compound & space group & case & theory & remark & result & experiment \\
\hline
Sn3PtSe8 & P-3m1 & +2% biaxial strain in the (0001) plane, other dimensions held & rev-vdW-DF2 & - & calculated band gap 0.0 eV & - \\
WTe2 & - & sheet, -1.6% uniaxial strain in its plane, at right angles to a shortest lattice vector & CHGNet 0.3.0 (machine-learned potential) & without LO-TO splitting & highest zone-center phonon 198 cm⁻¹ & - \\
Ru7Rh3 & P-6m2 & - & GGA-PBEsol & - & lattice constant a 2.693 Å; lattice constant c 21.31 Å; density 12.61 g/cm³; mean distance to the nearest neighbour 2.628 Å; shortest distance from Ru to its first shell of neighbours 2.609 Å; longest distance from Ru to its first shell of neighbours 2.693 Å & - \\
α-iron & - & - & GGA-PBEsol & - & density 8.566 g/cm³; mean distance to the nearest neighbour 2.414 Å; lattice constant a 2.787 Å; mean distance from the Fe site to its 8 nearest neighbours 2.414 Å & density = 7870 kg/m³ (at STP), a = 2.87 Å (approximate) \\
InBiSnTe$_4$ & - & two-dimensional structure, in-plane strain: +1.5%, biaxial & DFT-LDA & - & calculated smallest direct gap 0.632 eV & - \\
InGaSe2 & P3m1 & -0.75% biaxial strain in the (0001) plane & GLLB-SC & - & hole mass (harmonic mean over directions) 0.336 m_e & - \\
trigonal ordered MoS$_{1.5}$Te$_{0.5}$ & P3m1, trigonal & ordering with P3m1 symmetry, 14% of pairs unlike & HSE06@PBE & - & calculated band gap 0.9 eV & - \\
C15 Cu$_2$Mg & - & - & LAK & - & density of states within about 0.2 eV of the Fermi level 0.410 states/eV per atom & - \\
orthorhombic Nd$_{2}$NiO$_{4}$ & Fmmm & - & GGA-PBEsol & - & lattice constant a 5.276 Å; lattice constant b 5.331 Å; lattice constant c 12.17 Å; density 7.978 g/cm³; mean distance to the nearest neighbour 2.066 Å; shortest distance from Nd to its first shell of neighbours 2.264 Å & - \\
Mg3CuO4 & Pm-3m & -0.5% biaxial strain in the (001) plane & PET-OMat-S (machine-learned potential) & - & volume 10 Å³ per atom & - \\
In$_6$TeS$_5$ & - & two-dimensional structure, uniaxially strained by -1.5% along a shortest lattice vector & GGA-PBEsol & - & mean distance to the nearest neighbour 2.535 Å; height between the outermost atoms 5.528 Å; shortest distance from S to its first shell of neighbours 2.502 Å; longest distance from S to its first shell of neighbours 2.528 Å; transverse strain in the plane 0.459 % & - \\
triclinic SnSi$_2$GeO$_8$ & P-1, triclinic & - & DFT-LDA & - & electron effective mass 0.33 electron masses & - \\
tetragonal Al$_2$Nb & I4/mmm, tetragonal & under 6 GPa pressure & GGA-PBEsol & - & density of states within about 0.2 eV of the Fermi level 0.685 states/eV per atom; mean Fermi velocity 4.640 10⁵ m/s & - \\
trigonal ordered Mg$_{0.25}$Zn$_{0.75}$O & P3m1, trigonal & -1.5% isotropic strain within the (0001) plane & GGA-PBE & - & electron effective mass 0.20 electron masses & - \\
YCI & - & two-dimensional structure & GGA-PBEsol & - & density of states within about 0.2 eV of the Fermi level 0.278 states/eV per atom & - \\
Ti4TaC5 & I4/mmm & on the lattice of Zr4TaC5 & GGA-PBE & - & density of states within about 0.2 eV of the Fermi level 0.245 states/eV per atom & - \\